{"compound": "InWO4", "space_group": "#164", "method": "r²SCAN", "ΔH_f [eV atom⁻¹]": -2.01}
{"compound": "InSbO3", "space_group": "#62", "method": "r²SCAN+rVV10", "ΔH_f [eV atom⁻¹]": -1.57}